DFT results

According to HISS, a Ga vacancy near the Al2O3/As-terminated In0.5Ga0.5As(001) interface (5.4 Å into the In0.5Ga0.5As from interface 1, the upper As-terminated (001) face of In0.5Ga0.5As against Al2O3, site bonded to 4 As) (remark: one site in one model; a metastable level in HSE06; the defect moves or rebonds away from this site; the same calculation in HSE06 missed its lab check) has an E(+3/+2) − EV, with EV of In0.5Ga0.5As of 0.30 eV.